Calculated properties

With DFT (PBE), we obtain for In2Al5BN8 in P3m1, trigonal (at 3 GPa) a volume change of -1.655 %.

Calculations on W2MoO9 in P4/mmm, tetragonal (at 2.5 GPa) with DFT (PBE) yield a volume change of -1.083 %.